Calculated properties

substitutional N on the O site in amorphous Ga-Zn-O (Ga:Zn = 1:1), mean over sites
functional: r2SCAN
remark: a learned potential made the glass; not checked against measurements, and a related check on crystals missed
O vacancy filling energy relative to ½N2 (q = 0 empty, q = -1 filled, EF at the CBM, negative if exothermic): -0.30 eV
O vacancy filling energy relative to ½N2 (q = +2 empty, q = -1 filled, EF at the CBM, negative if exothermic): -1.03 eV